* cluster of 2 Zn atoms on pristine, unpassivated wurtzite ZnO(10-10), adsorption only, no surface reaction: HSE06+D3(BJ)//r2SCAN+rVV10 (remark: the same calculation in r2SCAN+rVV10 missed its lab check) total energy difference, heaped or upright configuration minus flat-lying configuration 0.38 eV
* 6-atom palladium cluster on the bare (0001) face of β-Si3N4, adsorption only, no surface reaction: r2SCAN+rVV10 (remark: this method missed its lab check; a larger cell may hold a lower, longer shape; the surface is metastable, as it has a lower form; the flat form isn't level) total energy difference, heaped or upright configuration minus flat-lying configuration 1.93 eV
* a 2-atom W cluster on α-cristobalite SiO2(101) with 4.9 Si-H per nm², unreacted with the surface: r2SCAN+rVV10 (remark: this method missed its lab check; rests on an intact structure that is metastable against reacting with the surface) total energy difference, heaped or upright configuration minus flat-lying configuration 0.05 eV
* a 4-atom Al cluster on bare RuO2(110), unreacted with the surface: PBEsol (remark: the same calculation in r2SCAN+rVV10 missed its lab check; a larger cell may hold a lower, longer shape; rests on an intact structure that is metastable against reacting with the surface; the slab's magnetism may be an artefact) total energy difference, heaped or upright configuration minus flat-lying configuration 1.02 eV
* 6-atom Bi cluster on hydroxylated monoclinic HfO2(-111), with 2.3 terminal OH and 2.3 bridging OH per nm², adsorption only, no surface reaction: rev-vdW-DF2 (remark: the same calculation in r2SCAN+rVV10 missed its lab check) total energy difference, heaped or upright configuration minus flat-lying configuration -1.46 eV
* 5-atom Zn nanocluster on W(110) with O occupying threefold hollows in a (2×1) superstructure at 50% of a monolayer, adsorption only, no surface reaction: r2SCAN+rVV10 (remark: this method missed its lab check; a larger cell may hold a lower, longer shape; the flat form isn't level) total energy difference, heaped or upright configuration minus flat-lying configuration 0.34 eV
* a 3-atom W cluster on bare IrO2(110), unreacted with the surface: r2SCAN+rVV10 (remark: this method missed its lab check; may include a change of the surface itself; rests on an intact structure that is metastable against reacting with the surface; the thin slab distorts) total energy difference, heaped or upright configuration minus flat-lying configuration 1.33 eV
* Re5 cluster on Pt(111), adsorption only, no surface reaction: RPBE (remark: the same calculation in r2SCAN+rVV10 missed its lab check) total energy difference, heaped or upright configuration minus flat-lying configuration -0.59 eV
* Ag2 adsorbed on single-layer 1T-SnS2, adsorption only, no surface reaction: PBEsol (remark: the same calculation in r2SCAN+rVV10 missed its lab check) total energy difference, heaped or upright configuration minus flat-lying configuration 0.48 eV
* a 4-atom Mn cluster on monolayer MoTe2, unreacted with the surface: PBEsol (remark: the same calculation in r2SCAN+rVV10 missed its lab check; rests on an intact structure that is metastable against reacting with the surface) total energy difference, heaped or upright configuration minus flat-lying configuration -0.38 eV
* monolayer MoSe2 with an adsorbed Pd_4 cluster, adsorption only, no surface reaction: rev-vdW-DF2 (remark: the same calculation in r2SCAN+rVV10 missed its lab check) total energy difference, heaped or upright configuration minus flat-lying configuration -0.15 eV
* a 6-atom Sn cluster on Si(111), with one CH3 on each top Si atom, unreacted with the surface: r2SCAN+rVV10 (remark: this method missed its lab check) total energy difference, heaped or upright configuration minus flat-lying configuration -1.44 eV